Calculated properties

Formula	Symmetry	System	Functional	Remark	Result
Sc6ZnCd4Si	Amm2	-	DFT-r2SCAN	-	average distance between Cd and its 8 nearest neighbours 3.003 Å
Pd4Ag3	-	(101) film, about 8 Å thick ({771} on the underlying cubic axes)	optPBE-vdW	-	workfunction 4.8 eV
TaTe5	Cmcm, orthorhombic	neutral Ta-on-Te antisite (Ta_Te) (2-fold site), 36-atom supercell, Ta-rich conditions	PET-OMat-S (machine-learned potential)	doubtful: it includes the strain energy of another functional's geometry	E_f 1.2 eV
Fe14GaGe	Cmmm, orthorhombic	neutral Fe vacancy (V_Fe) (site 2 of 6), 32-atom simulation cell	DFT-r2SCAN	-	density of states within about 0.4 eV of the Fermi energy 0.602 states/eV per atom; spin polarization near the Fermi level -43.15 %; total spin moment ms of the cell 71.33 μB; maximum atom-resolved spin moment 2.967 μB